crystal; symmetry; system; theory; remark; result
amorphous In-Ga-O with In:Ga = 1:5; -; "O atom (bonded to 3 Ga; 3.84 Å from the defect) at an O vacancy (charge 0; the missing O was bonded to 1 In and 2 Ga; nearest metals Ga at 1.5 Å, In at 1.8 Å, Ga at 2.3 Å, Ga at 3.2 Å and Ga at 3.4 Å)"; LAK on r2SCAN geometries; "such values missed their lab check; a learned potential made the glass"; NQCC C_Q for ¹⁷O 6.22 MHz
corundum (aluminum(III) oxide); -; substitutional scandium impurity at the aluminum site (Sc_Al), charge -1, spin 1/2, about C1 symmetry, nucleus: O with 3 Al at 1.81 to 1.95 Å and 1 Sc at 2.19 Å, 2.19 Å from the atom with the most spin, the 2nd highest in isotropic coupling's size of 3 such; DD-PBE0 on HSE06 geometries; -; "isotropic part of the ¹⁷O hyperfine tensor -5.71 MHz; uniaxial hyperfine constant b of the oxygen-17 nucleus (A∥ = a + 2b) -1.74 MHz; nuclear quadrupole coupling constant of ¹⁷O 2.96 MHz; spin density integrated over the atom's Voronoi cell 0.021 electrons"
beta-gallium sesquioxide; C2/m; pair made of a substitutional aluminum impurity at the gallium site and a substitutional calcium impurity at the gallium site (Al_Ga–Ca_Ga), charge 0, spin 1/2, on the Ga site with 6 O at a mean 2.00 Å and the Ga site with 6 O at a mean 2.00 Å, about C1 symmetry, nucleus: Ga with 4 O at 1.83 to 1.87 Å, 4.19 Å from the atom with the most spin; PBEsol on HSE06 geometries; the isotropic part lacks core polarization; "isotropic hyperfine parameter a(⁶⁹Ga) -9.12 MHz; ⁶⁹Ga anisotropic hyperfine parameter b (A∥ = a + 2b) 1.40 MHz"
W(110) (clean surface); -; "C atom (in C6H14N; bonded to 3 H and C; one of 4 alike) of the adsorbed product of the step SiH3(NiPr2) → SiH3* + NiPr2*, adsorption density 0.88 nm⁻²"; r2SCAN on r2SCAN+rVV10 geometries; the product may have lower forms; "ground-state partial charge on C from Bader analysis -0.05 e; final-state Bader charge of C, including the core-hole charge -1.13 e; increase in the adsorbate's Bader electron population with the core hole (an overestimate of the charge transfer) 0.46; difference between the highest and lowest initial-state C 1s shifts of like atoms 0.07 eV"
(-111) facet of monoclinic HfO₂ hydroxylated to 2.3 terminal and 2.3 bridging OH sites per nm²; -; band of the antisymmetric Hf-O stretch of O bonded to four Hf (one mode per cell) at the reacting site before the step (O)2HfCl2* + H2O → (O)2HfCl(OH)* + HCl (earlier: HfCl4 binds at O-H and loses Cl as HCl, then the grafted group loses Cl as HCl to another O-H), 1.3 nm² supercell; r2SCAN+rVV10; "not checked against measurements; less sure, as it couples to atoms that were held"; infrared intensity I⊥ (per cell, field perpendicular to the surface plane) 15 km/mol
C-type yttrium sesquioxide; -; pair made of a substitutional hafnium impurity at the yttrium site and a substitutional nitrogen impurity at the oxygen site (Hf_Y–N_O), charge -1, spin 1/2, on the Y site with 6 O at a mean 2.28 Å, about C1 symmetry, nucleus: Y with 6 O at 2.28 to 2.36 Å, with the most spin; PBEsol on HSE06 geometries; "hardly checked against measurements for such a metal; the orbital term is left out, and may be large; the isotropic part lacks core polarization"; "isotropic hyperfine constant a of yttrium-89 -51.0 MHz; anisotropic ⁸⁹Y hyperfine parameter b (A∥ = a + 2b) -1.89 MHz"
amorphous phase of In-Ga-Zn-O with 1:4:1 cation stoichiometry; -; "Zn atom (neighbours O at 1.94, 1.98, 2.01 and 2.10 Å; nearest metal Ga at 2.90 Å; 2.41 Å from the defect) at interstitial H (charge +1; as a hydroxyl; nearest metals Zn at 2.4 Å, In at 2.7 Å, In at 2.8 Å, Zn at 2.9 Å and Ga at 3.2 Å)"; LAK ΔSCF on r2SCAN geometries; "not checked against measurements; a learned potential made the glass; without the cell's charged background, about 0.2 eV higher per unit of positive charge"; Zn 2p core-level binding energy shift relative to the Zn average in the defect-free film 0.61 eV
α-cristobalite SiO₂(101) surface with 4.9 single silanol groups per nm²; -; "band of the Hf-O stretch of OH bonded to Hf (the 3rd highest in wavenumber of 3 such; one mode per cell) at the reacting site after the step O-Hf(C5H5)(OH)2* + H2O → O-Hf(OH)3* + CpH (earlier: HfCp(NMe2)3 binds at O-H and loses NMe2 as HNMe2, then H2O replaces the grafted group's NMe2 with OH, releasing HNMe2 (twice)), 1.6 nm² supercell"; DFT-PBEsol; "such values missed their lab check in r2SCAN+rVV10; the product may have lower forms; less sure, as it couples to atoms that were held"; harmonic frequency 569 cm^-1
amorphous InGaZnO4 with 6.9 OH per nm²; -; "Si atom (in ClH2OSi; bonded to H, O and Cl, and to O of the surface) of the adsorbed product of the step O-SiHCl2* + H2O → O-SiHCl(OH)* + HCl (earlier: SiHCl3 binds at O-H and loses Cl as HCl), coverage 0.86 per nm²"; HSE06 ΔSCF on r2SCAN+rVV10 geometries; "not checked against measurements; one small patch, and a learned potential made the glass; the surface is metastable, as it has a lower form; the product may have lower forms"; Si 2p3/2 XPS chemical shift with respect to Si bound to H and 3 Cl in gas-phase SiHCl₃ -2.64 eV
4H-carborundum; -; pair made of a substitutional magnesium impurity at the silicon site and a substitutional titanium impurity at the silicon site (Mg_Si–Ti_Si), lowest-energy structure taken separately for each charge; DFT-HSE06; "the spin is unsure; not checked against measurements"; "ΔEf (q = 0) at a hydrostatic volume change ΔV/V0 = -1.5% 280 meV; ΔEf (q = 0) at a hydrostatic volume change ΔV/V0 = +1.5% -277 meV; ΔE_form (-2% biaxial strain, (001) plane, q = 0) 605 meV; ΔE_form (+2% biaxial strain, (001) plane, q = 0) -772 meV; strain-induced shift in formation energy for the lowest-energy defect orientation, uniaxial stress along [100], -1% strain, q = 0 105 meV; strain-induced shift in formation energy for the lowest-energy defect orientation, uniaxial stress along [100], +1% strain, q = 0 -188 meV"
elementary step CH₂NH(ad) → CH₂(ad) + NH(ad) on HfSi(210) terminated by Si atoms (axis order b < c < a); -; -; RPBE//rev-vdW-DF2; -; "ETS − EIS, with the adsorbed reactant as initial state 1.36 eV; transition-state level on the energy profile, with the gas-phase reactant as zero 0.31 eV"
Er:HfO₂ in the antipolar Pbca phase, 6.25 cation% Er, with compensating V_O on 1.56% of O sites; -; in-plane lattice fixed to the polar phase's (111) plane at -2% biaxial strain, most stable orientation of this phase, one Hf₃₀Er₂O₆₃ special quasirandom structure; r2SCAN+rVV10; not checked against measurements; relative energy with respect to the ferroelectric Pca2_1 film -17.8 meV per formula unit
Si(001) with an overlayer of SiO₂; -; "Si atom (bonded to 4 Si at 2.33 to 2.35 Å; 2.6 Å from the defect's centre; 6.4 Å into the Si from the other interface) at interstitial H (charge -1; 8.9 Å into the Si from the interface) in a stack"; HSE06 ΔSCF; "atoms' shifts narrowly missed their lab check; one small model of the interface; the frozen core made Si's shifts 12% too large in test molecules"; ΔEB(Si 2p) referenced to the mean EB inside the Si without the defect -0.57 eV
Al(N(CH₃)₂)2(C5H5)_ads → Al(N(CH₃)₂)2_ads + C5H5_ads on the Al-terminated NiAl (100) surface; -; -; harmonic transition-state theory on optB88-vdW//rev-vdW-DF2; "the same calculation in rev-vdW-DF2 missed its lab check on barriers; an adsorbate's ring lies on the surface, and has nearly left its metal"; "log10(kf/s⁻¹) at 200 °C 4.3; log10(kf/s⁻¹) at 300 °C 6.3; log10(kf/s⁻¹) at 400 °C 7.7"
otherwise H-passivated Ge(001)-2×1 surface; -; reaction I* + H* → HI(g) (recombinative desorption) at neighbouring atoms of two dimers in one row (Ge-I and Ge-H), surface cell area 2.56 nm²; r2SCAN+rVV10; not checked against measurements; ΔE_rxn (separated products) 2.68 eV
ruthenium monosilicide (RuSi); Pm-3m; indium diffusion via vacancies, Ru sublattice, paired with V_Ru, rich limits at the elemental references or the onset of spontaneous vacancy formation, other compounds not considered; DFT-r2SCAN; "this method missed its lab check; may not be converged with the cell's size; diffusion in real samples may be far faster"; "activation energy of diffusion with equilibrium vacancies, Ru-rich 3.92 eV; activation energy of diffusion with equilibrium vacancies, Si-rich 3.65 eV"
rhenium (Re); P6₃/mmc; germanium diffusion via vacancies, on the Re sublattice, in a pair with one Re vacancy; DFT-r2SCAN; -; "germanium Bader net charge in the minimum-energy state -0.17 e; m_Ge, lowest-energy state 0 μ_B; defect relaxation volume in the ground state -4.8 Å³; minimum Ge-Re distance in the ground state 2.69 Å"
ordered Mg₀.₅Zn₀.₅O; Pmc2₁; interstitial copper atom (Cuᵢ), alloy with an ordered atomic arrangement; r2SCAN with HSE06 band edges; "a lower state may be missing; an unsure finite-size correction"; "zero-phonon line for electron capture in charge state +2 2.99 eV; Franck–Condon relaxation energy on electron trapping by the +2 charge state 1.50 eV; emission FWHM at 300 K for electron capture in charge state +2 0.73 eV"
gas-phase dissociative electron attachment e⁻ + GeCpCl3 → GeCpCl2⁻ + Cl; -; -; B2GP-PLYP-D3(BJ)//ωB97X-D3(BJ); not checked against measurements; thermochemical threshold at 0 K 0.48 eV
diamond cubic Si; Fd-3m; As on Si's site next to Sb on Si's site, net spin 1 μB at charge +1 and 0 μB at charge 0; DD-r2SCAN; "it has rearranged away from the named sites; the pair isn't bound at some charges; one vibration describes it poorly; from an extrapolated curve; such barriers missed their lab check, and real ones can be far lower"; "classical electron-capture energy barrier from the crossing of the configuration-coordinate curves, initial charge +1 0.01 eV; classical hole-capture energy barrier from the crossing of the configuration-coordinate curves, initial charge 0 0.02 eV"
aluminium nitride (AlN); -; pair made of a substitutional beryllium impurity at the aluminum site and a substitutional lithium impurity at the aluminum site (Be_Al–Li_Al), lowest-energy structure taken separately for each charge; DFT-HSE06; "the pair may not be bound; not checked against measurements"; "relaxation volume for q = -2, EF at the VBM 0.3 Å³; trace of the relaxation volume tensor for q = -2, EF at the CBM -13.7 Å³; dE_f/dε_∥ ((001) biaxial strain, tension positive, charge state -2, EF = E_VBM) -224 meV/%; strain sensitivity of the defect formation energy under [100] uniaxial tensile stress, signed minimum over orientations (q = -2, Fermi level at VBM) -86 meV/%; max ∂E_form/∂ε for [100] uniaxial stress, tension positive, maximum taken over orientations, charge state q = -2, εF = VBM -73 meV/%"
fourth transition state in the aqueous cleavage of the Si-Si bond of SiH2(NH2)-SiH3 (a cluster model of silicon-rich nitride) by HF; -; "3 further explicit waters, etchant at 1 mol/L, associative path; at this point: 2 H transfers"; B3LYP-D4/C-PCM; -; "Si-Si bond distance (bond to the leaving group) 4.176 Å; imaginary frequency magnitude 927 cm^-1"
C dangling bond back-bonded to three C atoms near the SiO₂/diamond(111) interface; -; 0.9 Å into the diamond from interface 1; DFT-HSE06; "one site in one model; shallow levels aren't counted"; "stable charge with the Fermi level at the VBM of diamond 0.00 e; stable charge with the Fermi level at the CBM of diamond -1 e"
wurtzite GaN; P63mc; Li on Ga's site next to Si on Ga's site, charge 0, spin 1/2, about Cs symmetry, nucleus: Ga with 4 N at 1.95 Å, 4.37 Å from the atom with the most spin, mean of 2 alike; r2SCAN on HSE06 geometries; -; "⁶⁹Ga quadrupole coupling constant 2.18 MHz; spin density integrated over the atom's Voronoi cell 0.001 electrons"
O₂ on F-terminated TiN(111), with a full F layer occupying the next N layer's sites; -; 1.08 intact molecules per nm²; rev-vdW-DF2; "not checked against measurements; an idealized termination; a bond of the surface opens"; Ead (negative values indicate attraction to the surface) -2.06 eV
H-decorated V_O near the interface between the (001) face of monoclinic HfO₂ and amorphous SiO₂; -; 0.6 angstroms inside the SiO₂ (amorphous) from interface 1; HISS; "one site in one model; a metastable level in HSE06; the same calculation in HSE06 missed its lab check"; trap level Et(+1/0) above EV of monoclinic HfO₂ 5.84 eV
reaction Ru(Me-amd)2(CO)2(g) + 1/2 CH3OH(g) → Ru(s) + 4 HCN(g) + 5/2 CO(g) + 4 CH4(g); -; Me-amd: N,N'-dimethylacetamidinate; ωB97M(2) with measured sublimation enthalpies; the same calculation in ωB97M-V missed its lab check; reaction enthalpy ΔH at T = 298 K 3.66 eV
β-Si3N4(0001) with 6.0 NH2 and 6.0 NH per nm²; -; band of the antisymmetric Si-N stretch of N bonded to Hf and two Si (one mode per cell) at the reacting site after the step N-H* + HfI4 → N-HfI3* + HI, 1.5 nm² cell; DFT-PBEsol; "not checked against measurements; the product may have lower forms"; infrared intensity I⊥ (per cell, field perpendicular to the surface plane) 42 km/mol
zircon-type ZrSiO₄; -; pair made of a substitutional fluorine impurity at the oxygen site and a substitutional lanthanum impurity at the zirconium site (F_O–La_Zr), lowest-energy structure taken separately for each charge; DFT-HSE06; "the supercell may bias an open shell's anisotropy; not checked against measurements"; "minimum principal component of the elastic dipole tensor, charge state +1, Fermi level at the valence band maximum (positive for expansion) 20.5 eV; intermediate principal value of the elastic dipole tensor (positive = expansive) for charge state +1, Fermi level at the VBM 26.1 eV; maximum eigenvalue of the elastic dipole tensor Pij for q = +1 and EF = E_VBM (positive = expansive) 32.8 eV"
free sheet of graphene; -; one impact of a neutral 15 eV Ar atom, incident along the normal, aimed at a point 0.1 Å from the highest C atom, on a line that passes 0.10 Å from C at the top and 1.36 Å from C at the top, slab at 0 K, depths below the host's highest atom, negative above it; r2SCAN molecular dynamics; one trajectory, not a mean; "ΔPE at 1.3 fs -0.03 eV; ΔPE at 8.9 fs 0.18 eV; ΔPE at 16.8 fs 2.00 eV; ΔPE at 28.6 fs 8.46 eV; ΔPE at 70.2 fs 6.36 eV; ΔPE at 98.8 fs 6.49 eV"
amorphous phase of In-Ga-Zn-O with 2:1:3 cation stoichiometry; -; "Zn atom (bonded to 4 O; 2.83 Å from the defect) at an O vacancy holding two H (charge +2; as one H on metal and a hydroxyl; the missing O was bonded to 2 In and 2 Zn; nearest metals In at 2.1 Å, In at 2.2 Å, Zn at 2.6 Å, Zn at 3.1 Å and Zn at 3.2 Å)"; LAK on r2SCAN geometries; "such values missed their lab check; a learned potential made the glass"; ⁶⁷Zn quadrupolar coupling constant C_Q 15.7 MHz
rhombohedral (R3m) InGaZnO₄ in which 6.25% of the In is replaced by Pb ([Pb] = 7.7×10²⁰ cm⁻³); -; crystal with separate Ga and Zn layers, neutral dopants in a periodic supercell, undoped r2SCAN lattice parameters, without SOC; LAK on r2SCAN geometries; "not checked against measurements; its carriers are neither clearly free nor bound"; "theoretical majority-spin in-gap impurity band centroid above the valence band edge 1.40 eV; theoretical bottom of the majority-spin impurity band in the band gap, measured from the valence band maximum 1.18 eV; theoretical energy above Ev of the top of the majority-spin impurity band in the band gap 1.45 eV; occupancy of the majority-spin in-gap impurity band 100 %; degree of localisation on Pb of the majority-spin impurity band in the gap 34 %; contribution from the neighbours of Pb to the impurity band in the band gap (majority spin) 51 %"